crystal & space group & system & method & remark & highest phonon wavenumber at q = 0 (without LO–TO splitting) [cm-1] \\
\hline
ZrPd & #129 & - & PBEsol & without LO-TO splitting & 212 \\
Pt2Ge3 & P-3m1 & - & SevenNet-0 (machine-learned potential) & without LO-TO splitting & 160 \\
Mn2FePtCo2 & P4mm & - & MACE-MPA-0 (machine-learned potential) & without LO-TO splitting & 252 \\
C2H6Zn & #14 & under an applied pressure of 4 GPa & MACE-MPA-0+D3(BJ) (machine-learned potential) & doubtful: it relaxed to a cell whose proportions differ from the given one's by over 8%; without LO-TO splitting & 3047 \\
La4In5Te13 & Pbam & - & SevenNet-0 (machine-learned potential) & without LO-TO splitting & 151 \\
PtC2O4 & #14 & - & PBEsol & without LO-TO splitting & 1603 \\
FeNb2O6 & P42/mnm & - & CHGNet 0.3.0 (machine-learned potential) & without LO-TO splitting & 767 \\
Hg4Zn2S3Te3 & P3m1 & - & Stillinger-Weber (force field) & without LO-TO splitting & 398 \\
Cd7S2Se2Te3 & #12 & - & PET-OMat-S (machine-learned potential) & without LO-TO splitting & 194 \\
BaAu3Ni2 & #191 & - & PET-OMat-S (machine-learned potential) & without LO-TO splitting & 220 \\
V5OsSi2 & #115 & - & PBEsol & without LO-TO splitting & 392 \\
BeTl2SiTe4 & #42 & - & PET-OMat-S (machine-learned potential) & without LO-TO splitting & 426 \\